First-principles data

Within HSE06, polar orthorhombic (Pca21) ZrO2 with Al on 6.25% of the cation sites and W on 3.12% of the cation sites (stress-free, one quasi-random Zr29Al2WO64 cell, single domain, axis 1 the long one and 3 along the polarization as counted from fluorite) (remark: not checked against measurements; uncertain, as one strain is very soft) is found to have a piezoelectric coefficient d$_{33}$ of -3.3 pm/V, a piezoelectric coefficient d$_{31}$ of -10.7 pm/V, a piezoelectric coefficient d$_{32}$ of -2.1 pm/V, a piezoelectric coefficient d$_{15}$ of -14.5 pm/V and a piezoelectric coefficient d$_{24}$ of 9.9 pm/V.

Within r2SCAN, Gd,Ti-codoped polar orthorhombic (Pca2_1) HfO$_2$ with Gd on 6.25% and Ti on 3.12% of the cation sites and compensating vacancies on 1.56% of the O sites (stress-free, one quasi-random Hf29Gd2TiO63 cell, single domain, axis 1 the long one and 3 along the polarization as counted from fluorite) (remark: not checked against measurements) is found to have a piezoelectric coefficient d$_{33}$ of -1.2 pm/V, a piezoelectric coefficient d$_{31}$ of -4.9 pm/V, a piezoelectric coefficient d$_{32}$ of -1.6 pm/V, a piezoelectric coefficient d$_{15}$ of -3.6 pm/V, a piezoelectric coefficient d$_{24}$ of 7.7 pm/V and a clamped-film piezoelectric coefficient d33,f along c of -3.05 pm/V.

Within PBEsol, w-GaN:Y with Y at 50% of cation sites (stress-free, one quasi-random Ga24Y24N48 cell, single domain) (remark: the same calculation in r2SCAN+rVV10 missed its lab check) is found to have a piezoelectric coefficient d$_{33}$ of 42.9 pm/V, a piezoelectric coefficient d$_{31}$ of -18.1 pm/V, a piezoelectric coefficient d$_{15}$ of -3.3 pm/V and a clamped-film piezoelectric coefficient d33,f along c of 16.92 pm/V.

Within r2SCAN, polar orthorhombic (Pca21) Hf0.5Zr0.5O2 with Y on 3.12% of the cation sites, Gd on 3.12% of the cation sites and compensating vacancies on 1.56% of the O sites (stress-free, one quasi-random Hf15Zr15YGdO63 cell, single domain, axis 1 the long one and 3 along the polarization as counted from fluorite) (remark: not checked against measurements) is found to have a piezoelectric coefficient d$_{33}$ of -1.8 pm/V, a piezoelectric coefficient d$_{31}$ of -2.9 pm/V, a piezoelectric coefficient d$_{32}$ of -2.6 pm/V, a piezoelectric coefficient d$_{15}$ of -3.3 pm/V, a piezoelectric coefficient d$_{24}$ of 7.4 pm/V and a clamped-film piezoelectric coefficient d33,f along c of -3.52 pm/V.

Al,Ti-codoped polar orthorhombic (Pca2_1) ZrO$_2$ with Al on 12.5% and Ti on 6.25% of the cation sites and compensating vacancies on 3.12% of the O sites (stress-free, one quasi-random Zr26Al4Ti2O62 cell, single domain, axis 1 the long one and 3 along the polarization as counted from fluorite) was studied in HSE06 (remark: not checked against measurements; the polar phase is strongly distorted; uncertain, as one strain is very soft), where its piezoelectric coefficient d$_{33}$ equals -21.4 pm/V, its piezoelectric coefficient d$_{31}$ equals -22.6 pm/V, its piezoelectric coefficient d$_{32}$ equals -1.7 pm/V, its piezoelectric coefficient d$_{15}$ equals -193.9 pm/V and its piezoelectric coefficient d$_{24}$ equals 104.4 pm/V.

La,Y-codoped polar orthorhombic (Pca2_1) Hf$_{0.5}$Zr$_{0.5}$O$_2$ with La on 3.12% and Y on 3.12% of the cation sites and compensating vacancies on 1.56% of the O sites (stress-free, one quasi-random Hf15Zr15LaYO63 cell, single domain, axis 1 the long one and 3 along the polarization as counted from fluorite) was studied in r2SCAN (remark: not checked against measurements), where its piezoelectric coefficient d$_{33}$ equals -2.0 pm/V, its piezoelectric coefficient d$_{31}$ equals -3.0 pm/V, its piezoelectric coefficient d$_{32}$ equals -2.9 pm/V, its piezoelectric coefficient d$_{15}$ equals -3.4 pm/V, its piezoelectric coefficient d$_{24}$ equals 7.2 pm/V and its clamped-film piezoelectric coefficient d33,f along c equals -3.83 pm/V.

Within PBEsol, polar orthorhombic (Pca21) HfO2 with N on 1.56% of the anion sites and F on 1.56% of the anion sites (stress-free, Hf32O62NF cell, single domain, axis 1 the long one and 3 along the polarization as counted from fluorite) (remark: not checked against measurements) is found to have a piezoelectric coefficient d$_{33}$ of -1.7 pm/V, a piezoelectric coefficient d$_{31}$ of -2.6 pm/V, a piezoelectric coefficient d$_{32}$ of -1.9 pm/V, a piezoelectric coefficient d$_{15}$ of -2.5 pm/V, a piezoelectric coefficient d$_{24}$ of 7.2 pm/V and a clamped-film piezoelectric coefficient d33,f along c of -3.08 pm/V.

wurtzite-type AlN with zinc substituted on 33.3% and tantalum on 16.7% of the cation sites (stress-free, one quasi-random Al24Zn16Ta8N48 cell, single domain) was studied in PBEsol (remark: the same calculation in r2SCAN+rVV10 missed its lab check; linear only in small strains), where its piezoelectric coefficient d$_{33}$ equals 16.4 pm/V, its piezoelectric coefficient d$_{31}$ equals -5.3 pm/V, its piezoelectric coefficient d$_{15}$ equals -3.1 pm/V and its clamped-film piezoelectric coefficient d33,f along c equals 10.74 pm/V.